Computed values

## monoclinic Cu<sub>2</sub>SiS<sub>3</sub>, Cd dopant on a Si site
the study of a defect (r2SCAN, against HSE06's band edges) results
E<sub>f</sub>(defect) at E<sub>F</sub> = (E<sub>V</sub> + E<sub>C</sub>)/2 for the most favorable chemical potentials: 1.39 eV

## Hg<sub>2</sub>CdTe<sub>3</sub> (space group No. 9), Ag at an interstitial site
the study of a defect (r2SCAN+rVV10, against HSE06's band edges) results
E<sub>f</sub>(defect) at E<sub>F</sub> = (E<sub>V</sub> + E<sub>C</sub>)/2 for the most favorable chemical potentials: 0.37 eV
energy to form the interstitial from its elemental reservoir at a mid-gap Fermi level: 0.37 eV

## PbPtBr6 (space group C2/c), Ru on Pt's site
the study of a defect (r2SCAN+rVV10, against HSE06's band edges) results
E<sub>f</sub>(defect) at E<sub>F</sub> = (E<sub>V</sub> + E<sub>C</sub>)/2 for the most favorable chemical potentials: 0.40 eV

## ordered LiTa<sub>0.5</sub>Nb<sub>0.5</sub>O<sub>3</sub> (space group No. 146), Mo dopant on a Ta site
the study of a defect (r2SCAN, against HSE06's band edges) results
E<sub>f</sub>(defect) at E<sub>F</sub> = (E<sub>V</sub> + E<sub>C</sub>)/2 for the most favorable chemical potentials: -0.54 eV

## In<sub>6</sub>MoO<sub>12</sub> (space group No. 148), Na dopant on an In site
the study of a defect (r2SCAN, against HSE06's band edges) results
E<sub>f</sub>(defect) at E<sub>F</sub> = (E<sub>V</sub> + E<sub>C</sub>)/2 for the most favorable chemical potentials: 2.59 eV

## Sc<sub>3</sub>IrO<sub>6</sub> (space group No. 148), H at an interstitial site
the study of a defect (r2SCAN, against HSE06's band edges) results
E<sub>f</sub>(defect) at E<sub>F</sub> = (E<sub>V</sub> + E<sub>C</sub>)/2 for the most favorable chemical potentials: 1.98 eV

## cinnabar-type HgSe (space group P3221), P on Se's site
the study of a defect (r2SCAN+rVV10, against HSE06's band edges) results
E<sub>f</sub>(defect) at E<sub>F</sub> = (E<sub>V</sub> + E<sub>C</sub>)/2 for the most favorable chemical potentials: 0.74 eV

## β-tantalum oxynitride (space group No. 14), Co at an interstitial site
the study of a defect (r2SCAN, against HSE06's band edges) results
E<sub>f</sub>(defect) at E<sub>F</sub> = (E<sub>V</sub> + E<sub>C</sub>)/2 for the most favorable chemical potentials: 1.95 eV
energy to form the interstitial from its elemental reservoir at a mid-gap Fermi level: 1.95 eV

## rhenium ditelluride (space group No. 2), Co at an interstitial site
the study of a defect (r2SCAN+rVV10, against HSE06's band edges) results
E<sub>f</sub>(defect) at E<sub>F</sub> = (E<sub>V</sub> + E<sub>C</sub>)/2 for the most favorable chemical potentials: 1.69 eV
energy to form the interstitial from its elemental reservoir at a mid-gap Fermi level: 1.61 eV

## Cs3TlBi2 (space group Ibam), interstitial H
the study of a defect (r2SCAN+rVV10, against HSE06's band edges) results
E<sub>f</sub>(defect) at E<sub>F</sub> = (E<sub>V</sub> + E<sub>C</sub>)/2 for the most favorable chemical potentials: 1.01 eV

## Cu2HgSnTe4 (space group I-42m), interstitial O
the study of a defect (r2SCAN, against HSE06's band edges) results
E<sub>f</sub>(defect) at E<sub>F</sub> = (E<sub>V</sub> + E<sub>C</sub>)/2 for the most favorable chemical potentials: 2.02 eV
energy to form the interstitial from its elemental reservoir at a mid-gap Fermi level: -0.55 eV

## ordered CdTe<sub>0.2</sub>Se<sub>0.8</sub> (space group No. 156), As at an interstitial site
the study of a defect (r2SCAN+rVV10, against HSE06's band edges) results
E<sub>f</sub>(defect) at E<sub>F</sub> = (E<sub>V</sub> + E<sub>C</sub>)/2 for the most favorable chemical potentials: 2.13 eV
energy to form the interstitial from its elemental reservoir at a mid-gap Fermi level: 2.13 eV

## Y<sub>3</sub>InO<sub>6</sub> (space group No. 148), S at an interstitial site
the study of a defect (r2SCAN, against HSE06's band edges) results
E<sub>f</sub>(defect) at E<sub>F</sub> = (E<sub>V</sub> + E<sub>C</sub>)/2 for the most favorable chemical potentials: 3.01 eV
energy to form the interstitial from its elemental reservoir at a mid-gap Fermi level: 2.55 eV

## calcium phosphide (space group No. 12), Ge dopant on a P site
the study of a defect (r2SCAN+rVV10, against HSE06's band edges) results
E<sub>f</sub>(defect) at E<sub>F</sub> = (E<sub>V</sub> + E<sub>C</sub>)/2 for the most favorable chemical potentials: 0.92 eV

## MgBeTe<sub>2</sub> (space group No. 122), Li at an interstitial site
the study of a defect (r2SCAN+rVV10, against HSE06's band edges) results
E<sub>f</sub>(defect) at E<sub>F</sub> = (E<sub>V</sub> + E<sub>C</sub>)/2 for the most favorable chemical potentials: 0.98 eV
energy to form the interstitial from its elemental reservoir at a mid-gap Fermi level: -0.32 eV

## GaAl2P3 (space group Cc), S on P's site
the study of a defect (r2SCAN, against HSE06's band edges) results
E<sub>f</sub>(defect) at E<sub>F</sub> = (E<sub>V</sub> + E<sub>C</sub>)/2 for the most favorable chemical potentials: 0.14 eV

## Zn3TeSe2 (space group Cc), Bi on Te's site
the study of a defect (r2SCAN+rVV10, against HSE06's band edges, with one trapped carrier's self-interaction removed) results
E<sub>f</sub>(defect) at E<sub>F</sub> = (E<sub>V</sub> + E<sub>C</sub>)/2 for the most favorable chemical potentials: 1.15 eV
defect formation energy at mid-gap on the lowest-energy site under the most favorable growth conditions: 1.15 eV

## Cu<sub>6</sub>Zn<sub>3</sub>Sn<sub>3</sub>Se<sub>4</sub>S<sub>8</sub> (space group No. 8), C at an interstitial site
the study of a defect (r2SCAN, against HSE06's band edges) results
E<sub>f</sub>(defect) at E<sub>F</sub> = (E<sub>V</sub> + E<sub>C</sub>)/2 for the most favorable chemical potentials: 3.79 eV
energy to form the interstitial from its elemental reservoir at a mid-gap Fermi level: 3.79 eV

## Li<sub>2</sub>Pb<sub>2</sub>S<sub>3</sub> (space group No. 166), missing S atom
the study of a defect (r2SCAN+rVV10, against HSE06's band edges) results
E<sub>f</sub>(defect) at E<sub>F</sub> = (E<sub>V</sub> + E<sub>C</sub>)/2 for the most favorable chemical potentials: 1.15 eV

## Bi3Ga5O12 (space group Ia-3d), interstitial Mg
the study of a defect (r2SCAN, against HSE06's band edges) results
E<sub>f</sub>(defect) at E<sub>F</sub> = (E<sub>V</sub> + E<sub>C</sub>)/2 for the most favorable chemical potentials: 3.77 eV
energy to form the interstitial from its elemental reservoir at a mid-gap Fermi level: -0.25 eV

## zinc-blende InSb (space group F-43m), interstitial Ni
the study of a defect (r2SCAN, against HSE06's band edges) results
E<sub>f</sub>(defect) at E<sub>F</sub> = (E<sub>V</sub> + E<sub>C</sub>)/2 for the most favorable chemical potentials: 1.63 eV
energy to form the interstitial from its elemental reservoir at a mid-gap Fermi level: 1.38 eV

## calcium-ferrite-type CaGa2O4 (space group Pnma), Be on Ga's site
the study of a defect (r2SCAN, against HSE06's band edges, with one trapped carrier's self-interaction removed) results
E<sub>f</sub>(defect) at E<sub>F</sub> = (E<sub>V</sub> + E<sub>C</sub>)/2 for the most favorable chemical potentials: 1.74 eV

## ordered Mg<sub>0.25</sub>Hg<sub>0.25</sub>Zn<sub>0.5</sub>Se (space group No. 121), N at an interstitial site
the study of a defect (r2SCAN+rVV10, against HSE06's band edges) results
E<sub>f</sub>(defect) at E<sub>F</sub> = (E<sub>V</sub> + E<sub>C</sub>)/2 for the most favorable chemical potentials: 3.95 eV
energy to form the interstitial from its elemental reservoir at a mid-gap Fermi level: 2.92 eV

## chalcopyrite BeSnP<sub>2</sub>, Sn-on-P antisite defect
the study of a defect (r2SCAN, against HSE06's band edges) results
E<sub>f</sub>(defect) at E<sub>F</sub> = (E<sub>V</sub> + E<sub>C</sub>)/2 for the most favorable chemical potentials: 1.73 eV